Q: What does r2SCAN+rVV10 give for the etch step (*Ge)(*GeF)GeF2 + HCl(g) → (*Ge)GeClF2 + *GeHF (HCl breaking the Ge-Ge chain bond; once the site has reacted with 1 F2) on Ge(110) with a monolayer of F (one on each outermost Ge atom) (simulation cell of 1.36 nm²) (remark: its k-points omit Γ, so the gap may be too wide)?
A: The vacuum-referenced highest occupied eigenvalue of the slab prior to the step is -7.65 eV and the lowest unoccupied orbital energy of the initial slab on the absolute vacuum scale is -5.65 eV.

Task: estimate the r2SCAN+rVV10 result for the reaction O-SiH3* + O → O-SiH2* + OH (hydrogen abstraction by a radical; following O-H* + SiH3(NiPr2) → O-SiH3* + HNiPr2; the grafted Si is bonded to one O of the surface) on α-cristobalite SiO2(101) with 4.9 single silanols per nm² (1.63 nm² cell).
Answer: position of the slab's highest filled level on the vacuum scale prior to the reaction step -8.12 eV, position of the initial slab's lowest empty electronic state relative to E_vac -1.52 eV, ε_HOMO of the product slab relative to the vacuum level after removal of any volatile product -5.60 eV and vacuum-referenced LUMO level of the slab after the step and desorption of any gaseous product -3.07 eV

Q: What does r2SCAN+rVV10 give for the etch step (*Si)(*SiH)2Si• + IF5(g) → (*Si)(*SiH)2SiF + IF4(g) (the dangling bond taking F from IF5) on Si(110) with a monolayer of H (one on each outermost Si atom) (simulation cell of 1.25 nm²) (remark: its k-points omit Γ, so the gap may be too wide)?
A: The vacuum-referenced highest occupied eigenvalue of the slab prior to the step is -5.07 eV, the lowest unoccupied orbital energy of the initial slab on the absolute vacuum scale is -3.87 eV and the position of the slab's highest occupied electronic level after the step and loss of any gaseous product (vacuum level set to zero) is -5.45 eV.

Task: estimate the r2SCAN+rVV10 result for the etch step (*Ge)2(*SiH)Ge• + CH3F(g) → (*Ge)2(*SiH)GeF + CH3(g) (the dangling bond taking F from CH3F) on Si0.5Ge0.5(100)-(2×1), with one H on each dimer atom (1.22 nm² cell) (remark: its k-points omit Γ, so the gap may be too wide; one random arrangement of the alloy).
Answer: vacuum-referenced highest occupied eigenvalue of the slab prior to the step -5.01 eV, lowest unoccupied orbital energy of the initial slab on the absolute vacuum scale -4.12 eV and position of the slab's highest occupied electronic level after the step and loss of any gaseous product (vacuum level set to zero) -5.38 eV